## La2ZnAs4 (space group I-4m2, tetragonal)
DFT (r2SCAN) results
density: 6.38 g/cm³
energy above competing phases: 66 meV/atom
cohesive energy: 4.05 eV/atom
states at Fermi level: 0.30 per eV per atom

## Sn3WO6 (space group P1, triclinic)
DFT (r2SCAN) results
density: 4.80 g/cm³
energy above competing phases: 105 meV/atom
cohesive energy: 5.15 eV/atom

## CdAl4As4S (space group Cm)
DFT (r2SCAN) results
density: 3.96 g/cm³
energy above competing phases: -8 meV/atom
cohesive energy: 3.66 eV/atom

## Ti2Ge (space group P63/mmc)
rev-vdW-DF2 results
density: 6.02 g/cm³
energy above competing phases: 47 meV/atom
states at Fermi level: 0.26 per eV per atom